1. orthorhombic MoCrNiRu (Pmmm): r2SCAN with spin–orbit coupling orbital magnetic moment of chromium with spins along the a axis -0.008 μB, orbital moment μL of Cr for b-axis magnetisation -0.001 μB
2. GeV4Se4S4 (F-43m): r2SCAN with spin–orbit coupling orbital magnetic moment of selenium with spins along the a axis 0.007 μB, orbital moment μL of Se for b-axis magnetisation 0.010 μB